Computed values

We ran DFT (r2SCAN) on Cl1 F6 K1 (space group R-3) (remark: doubtful: two programs disagree under PBEsol) and found that its lowest zone-centre optic mode frequency (negative when imaginary) is 65.50 cm-1.
When As6 Ga1 In5 (space group P31m) is calculated with DFT (r2SCAN), the lowest zone-centre optic mode frequency (negative when imaginary) is 44.30 cm-1, the average lattice thermal conductivity at 300 K is 16.19 W/m·K, the lattice contribution to the thermal conductivity normal to the c axis at 300 K is 15.94 W/m·K, the c-axis lattice thermal conductivity at 300 K is 16.67 W/m·K and the orientation-averaged phonon thermal conductivity at 300 K for isotopically pure material is 16.22 W/m·K.
We ran DFT (r2SCAN) on Ag3 Cs3 Sb2 (space group R-3m) and found that its lowest zone-centre optic mode frequency (negative when imaginary) is 26.25 cm-1, its mean electronic dielectric constant ε∞ is 6.476 and its n∞ (orientational average) is 2.545.
When Au2AgPdIn2 (space group C2) is calculated with DFT (r2SCAN) (remark: doubtful: the cells may differ in a second way, such as a distortion that only some of them made, so their differences needn't come from the stated change), the lowest zone-centre optic mode frequency (negative when imaginary) is 40.04 cm-1.
We ran hybrid DFT (HSE06) on B1 Ca2 Co2 Si1 (space group Immm) (under biaxial strain of -3% in the (100) plane) and found that its lowest zone-centre optic mode frequency (negative when imaginary) is 108.7 cm-1.
We ran hybrid DFT (HSE06) on AgNi2VS4 (space group P-42m) and found that its lowest zone-centre optic mode frequency (negative when imaginary) is -163.5 cm-1.
We ran DFT (r2SCAN) on beta-bismuth tetratitanate and found that its lowest zone-centre optic mode frequency (negative when imaginary) is -50.83 cm-1.
We ran DFT-PBEsol on C4 Ge7 Sn1 (space group P3m1) (uniaxially strained by +1% along [11-20], zero transverse strain) and found that its lowest zone-centre optic mode frequency (negative when imaginary) is 41.98 cm-1.
We ran DFT (r2SCAN) on Be1 Mg1 S4 Zn2 (space group R3m) and found that its lowest zone-centre optic mode frequency (negative when imaginary) is 58.87 cm-1.
We ran hybrid DFT (HSE06) on Ti6N (space group P-31m) (+1.5% biaxial strain in the (0001) plane) and found that its lowest zone-centre optic mode frequency (negative when imaginary) is 179.1 cm-1.
When Ba1 Cd2 La4 O10 Sr1 (space group I422) is calculated with DFT (r2SCAN), the lowest zone-centre optic mode frequency (negative when imaginary) is -46.47 cm-1, the mean electronic dielectric constant ε∞ is 4.464, the n∞ (orientational average) is 2.113 and the birefringence n∥ − n⊥ relative to the optic axis is 0.015.
We ran DFT (r2SCAN) on InGa2BP4 (space group R3m) and found that its lowest zone-centre optic mode frequency (negative when imaginary) is 53.97 cm-1.